Computed values

gas-phase reaction ZrF4(OMe2) → ZrF4 + Me2O / PBE0-D3(BJ) (remark: not checked against measurements) / bond dissociation enthalpy at 298 K: 73.9 kJ/mol / reaction entropy at 298 K and 1 bar: 140 J/(mol K)
bare Ru(0001), C atom (bonded to H and 2 N, and to Ru of the surface; one of 2 alike) of intact adsorbed 1,2,4-triazole, coverage 0.99 per nm² / PBEsol ΔSCF on r2SCAN+rVV10 geometries (remark: its lab check passed, but had no case like this) / core-level C 1s binding energy (from the Fermi level, calibrated to one measured line): 285.82 eV